| Compound | Case | Theory | Remark | Change in ideal work of separation per segregant atom, Rice-Wang thermodynamic model, segregant at its most favourable site on either fracture surface (negative if embrittling) [eV] | ΔW_sep (solute at its lowest-energy fracture-surface site) [J/m2] |
|---|---|---|---|---|---|
| Al at the Σ5 (001) twist GB in bcc Mo | one solute atom per 0.99 nm² | DFT (r2SCAN) | only its sign was checked against measurements | -0.81 | -0.13 |